Computed values

Y2AsS [R-3m]; r2SCAN; number of electrons in occupied 4d states per Y atom: 2.0; number of electrons in occupied 4s states per As atom: 1.5; DOS-weighted average of E − E_F over occupied As 4s states: -11.46 eV; number of electrons in occupied 4p states per As atom: 3.9; DOS-weighted average of E − E_F over occupied As 4p states: -3.32 eV; number of electrons in occupied 3p states per S atom: 4.7
Y3Te4 [C2/m]; r2SCAN+rVV10; number of electrons in occupied 4d states per Y atom: 2.0; number of electrons in occupied 5s states per Te atom: 1.7; DOS-weighted average of E − E_F over occupied Te 5s states: -12.04 eV; number of electrons in occupied 5p states per Te atom: 4.6; DOS-weighted average of E − E_F over occupied Te 5p states: -3.64 eV
Ruddlesden–Popper NaPrTiO4; r2SCAN; number of electrons in occupied 5d states per Pr atom: 1.2; centre of gravity of the occupied Pr 5d states with respect to the top of the valence band: -2.10 eV; number of electrons in occupied 3d states per Ti atom: 2.0; centre of gravity of the occupied Ti 3d states with respect to the top of the valence band: -3.06 eV; number of electrons in occupied 2p states per O atom: 4.9; centre of gravity of the occupied O 2p states with respect to the top of the valence band: -1.91 eV
Ca2MnN2 [C2/m]; r2SCAN; number of electrons in occupied 3d states per Mn atom: 5.5; centre of gravity of the occupied Mn 3d states with respect to the top of the valence band: -2.29 eV; number of electrons in occupied 2p states per N atom: 4.6; centre of gravity of the occupied N 2p states with respect to the top of the valence band: -3.30 eV
Sc4AsTe3 [I4/mmm]; r2SCAN; number of electrons in occupied 3d states per Sc atom: 1.9; DOS-weighted average of E − E_F over occupied Sc 3d states: -2.85 eV; number of electrons in occupied 4s states per As atom: 1.6; DOS-weighted average of E − E_F over occupied As 4s states: -11.51 eV; number of electrons in occupied 4p states per As atom: 4.1; DOS-weighted average of E − E_F over occupied As 4p states: -3.39 eV
ordered Zr0.5Ti2.5Nb [Fmm2]; r2SCAN; number of electrons in occupied 4d states per Zr atom: 3.3; DOS-weighted average of E − E_F over occupied Zr 4d states: -1.53 eV; number of electrons in occupied 3d states per Ti atom: 2.9; DOS-weighted average of E − E_F over occupied Ti 3d states: -1.17 eV; number of electrons in occupied 4d states per Nb atom: 4.5; DOS-weighted average of E − E_F over occupied Nb 4d states: -1.53 eV
Hg2(HF2)F4 [C2/m]; r2SCAN; number of electrons in occupied 5d states per Hg atom: 9.7; DOS-weighted average of E − E_F over occupied Hg 5d states: -4.68 eV; number of electrons in occupied 1s states per H atom: 0.3; DOS-weighted average of E − E_F over occupied H 1s states: -6.42 eV; number of electrons in occupied 2p states per F atom: 5.6; DOS-weighted average of E − E_F over occupied F 2p states: -2.79 eV
Tl2Cu3(AsF6)F6 [R-3m]; r2SCAN+U+rVV10; number of electrons in occupied 4s states per As atom: 0.6; DOS-weighted average of E − E_F over occupied As 4s states: -13.99 eV; number of electrons in occupied 4p states per As atom: 0.9; DOS-weighted average of E − E_F over occupied As 4p states: -10.22 eV; number of electrons in occupied 2p states per F atom: 5.5; DOS-weighted average of E − E_F over occupied F 2p states: -6.60 eV
Li2NiCl5 [Cmcm]; r2SCAN+U+rVV10; number of electrons in occupied 3d states per Ni atom: 8.3; centre of gravity of the occupied Ni 3d states with respect to the top of the valence band: -3.18 eV; number of electrons in occupied 3p states per Cl atom: 5.5; centre of gravity of the occupied Cl 3p states with respect to the top of the valence band: -1.68 eV
HgAl2O4 [I-4]; r2SCAN; number of electrons in occupied 5d states per Hg atom: 9.9; centre of gravity of the occupied Hg 5d states with respect to the top of the valence band: -4.68 eV; number of electrons in occupied 3p states per Al atom: 0.7; centre of gravity of the occupied Al 3p states with respect to the top of the valence band: -3.24 eV; number of electrons in occupied 2p states per O atom: 5.2; centre of gravity of the occupied O 2p states with respect to the top of the valence band: -2.18 eV
LaPdBi [P63mc]; r2SCAN+rVV10; number of electrons in occupied 6s states per Bi atom: 1.6; DOS-weighted average of E − E_F over occupied Bi 6s states: -11.30 eV; number of electrons in occupied 6p states per Bi atom: 3.5; DOS-weighted average of E − E_F over occupied Bi 6p states: -2.86 eV
Mg14SnSb [P-6m2]; r2SCAN; number of electrons in occupied 5p states per Sb atom: 4.7; DOS-weighted average of E − E_F over occupied Sb 5p states: -3.43 eV